* ZrSn2S4Se2 (space group C2/m), sheet, 2 layers: HSE06+D3 cleaving energy 0.23 J m⁻²
* hexagonal BaPtZn (space group P-6m2), (11-20) slab, film 4.4 angstroms in thickness: PBEsol WF 2.74 eV
* rhombohedral MgSc2Au4In (space group R-3m): PBEsol second-order elastic constant C33 185.6 GPa, second-order elastic constant C44 30.37 GPa, Poisson's ratio (Voigt–Reuss–Hill average) 0.361, polycrystalline P-wave velocity 3.729 km/s, shear sound speed (polycrystalline) 1.737 km/s, Debye temperature (elastic) 220.8 K
* ZrTa2WC4, (11-20) thin film, thickness ≈ 8 Å, V substituted for the outermost Ta: PBEsol N(E) within ~0.2 eV of E_F 0.461 states/eV per atom
* orthorhombic Co7Ni5 (space group Pmm2): r2SCAN cell length a 2.460 Å, length of lattice vector b 7.410 Å, c-axis lattice parameter 6.989 Å
* CsRbCaCl4, (100) thin film, thickness ≈ 8 Å: HSE06 EA 1.15 eV
* monoclinic La3Y2GaSe4 (space group Cm): PBEsol atomic volume 26.1 Å^3/atom
* Ni3Cu (space group C2/m), Zn substituting for Cu, 1 in 9: PBEsol substitutional energy -0.50 eV
* trigonal Zr3IrCoNiAl3 (space group P3), neutral antisite Ir on the Al sublattice, simulation box of 27 atoms: r2SCAN average outward displacement of the defect's nearest neighbors -0.006 Å, displacement d_max of the most displaced host atom 0.242 Å
* monoclinic In3NP2 (space group Cm), neutral vacancy on the N sublattice (site 1 of 2), 36-atom supercell, referenced to the pure elements: SCAN+rVV10 (remark: doubtful: it includes the strain energy of another functional's geometry) E_f 1.20 eV
* CuV2F12 (space group P-1), sheet, 2 layers: r²SCAN+D3(BJ) cleaving energy 0.21 J m⁻²
* HfO2 (space group P42/nmc): LMBJ theoretical widest DOS gap near the Fermi level E_F 6.559 eV, theoretical energy gap between occupied and unoccupied states 6.559 eV [measured: HfO2 (phase not stated): band gap = 5.5 eV]
* L10 VIr, Ga-for-Ir substitution, Ga doping level: 25%: PBEsol+DMFT largest long-lived d-shell local moment in the paramagnetic state 0.310 μ_B, largest instantaneous d-shell magnetic moment 1.888 μ_B
* η-AuSn4 (space group Ccce), (0 1 0) slab, film 11.8 angstroms in thickness: HSE06 WF 4.06 eV
* triclinic Pd2CoNiSb8 (space group P-1): r2SCAN theoretical band gap 0.00 eV
* orthorhombic SnGeO4 (space group Cmmm): r²SCAN0 theoretical widest DOS gap near the Fermi level E_F 4.214 eV, theoretical energy gap between occupied and unoccupied states 4.214 eV
* orthorhombic CaTi2IrO8 (space group Cmmm), neutral O self-interstitial, simulation box of 24 atoms: PBEsol N(E) within ~0.4 eV of E_F 0.419 states/eV per atom
* tetragonal FeAlGe (space group P4/nmm), (0 0 1) slab, film 10.9 angstroms in thickness: HSE06 (remark: doubtful: it includes the strain energy of another functional's geometry) surface energy γ 1.49 J m⁻²
* orthorhombic Ca3Mg2In3 (space group Immm), (0 1 0) slab, film 4.9 angstroms in thickness: r²SCAN+D3(BJ)-ATM WF 2.57 eV
* CaPd4In2 (space group I4/mcm), (101) surface, 11.6 Å film: PBEsol WF 4.08 eV
* orthorhombic MgSn2Sb2 (space group Cmc2_1), (1 0 0) slab, film 7.1 angstroms in thickness: LDA (remark: doubtful: it includes the strain energy of another functional's geometry) surface energy γ 0.59 J m⁻²
* triclinic ZrTiSn2S4Se4 (space group P-1): v2-sregTM N(E) within ~0.4 eV of E_F 0.253 states/eV per atom
* orthorhombic Ti6Co2NiPd3 (space group Cmmm): r2SCAN theoretical density 7.664 g/cm³, average nearest-neighbor distance ⟨d_NN⟩ 2.617 Å, cell length a 3.978 Å, length of lattice vector b 11.94 Å, c-axis lattice parameter 7.147 Å, average distance between Co and its 12 nearest neighbours 2.650 Å
* monoclinic NbMn2S6 (space group C2/m), two-dimensional (2D) nanosheet, 1-layer: r²SCAN+rVV10 total magnetic moment per atom 0.58 μB per atom